Task: estimate the SevenNet-0 (machine-learned potential) result for Ba2PbSnO6 in P4/mmm.
Answer: V/N 16 Å3/atom

Task: estimate the DFT (PBE) result for lonsdaleite (C) in P63/mmc (+2% biaxial strain in the (0001) plane).
Answer: direction-averaged hole mass mh (harmonic mean) 0.458 m_0, total energy per atom referenced to zero strain 16.68 meV atom⁻¹ and mean in-plane stress σ∥ (positive = tensile) 23.39 GPa
In the lab, unstrained C (diamond, Fd-3m) shows a hole mass of 1.1 m_e (300 K).

Q: What does r2SCAN+SOC give for Pd (at a pressure of 3 GPa)?
A: The density of electronic states g(E) within roughly 0.2 eV on either side of the Fermi level is 1.985 states/eV per atom and the Fermi velocity averaged over the Fermi surface is 2.931 10⁵ m/s.

Q: What does DFT-LDA give for TiMoN2 in P-3m1?
A: The Fermi velocity averaged over the Fermi surface is 3.895 10⁵ m/s, the G_Hill is 239.5 GPa, the Hill Young's modulus EH is 587.8 GPa, the elastic stiffness coefficient c11 is 590.5 GPa, the elastic stiffness coefficient c12 is 216.1 GPa and the elastic stiffness coefficient c13 is 202.8 GPa.

Task: estimate the AM05 result for Rh3AgB4 (rhodium silver boride) in No. 25 (under uniaxial strain of +1.5% in the [001] direction).
Answer: density of electronic states g(E) within roughly 0.2 eV on either side of the Fermi level 0.621 states/eV per atom

Q: What does r2SCAN meta-GGA give for ZnNa2SiO4 in No. 7 (+2.4% biaxial strain parallel to (001))?
A: The calculated VBM–CBM gap is 3.8 eV.

Task: estimate the DFT (PBEsol) result for CsNbWO6 (cesium niobium tungsten oxide) in No. 74 (+1.5% biaxial strain parallel to (100)).
Answer: out-of-plane strain ε⊥ for the (100) orientation -0.645 %

Task: estimate the DFT (PBEsol) result for MoWSi2C4 in No. 156 (+1% biaxial strain parallel to (0001)).
Answer: out-of-plane strain ε⊥ for the (0001) orientation -0.615 %

Q: What does GFN1-xTB (tight binding) give for CuAu-ordered GaInP2?
A: The bulk modulus B is 72 GPa.

Q: What does GFN1-xTB (tight binding) give for Ga2In2N3Sb in No. 156?
A: The V/N is 16 Å3/atom.

Q: What does r2SCAN meta-GGA give for 4H-SiC (under uniaxial strain of +1% in the [0001] direction, other dimensions fixed)?
A: The total energy per atom referenced to zero strain is 1.784 meV atom⁻¹ and the stress along the uniaxial loading direction (positive for tension) is 5.642 GPa.

Task: estimate the rev-vdW-DF2 result for Pb5C4Ge in No. 160.
Answer: V/N 21 Å3/atom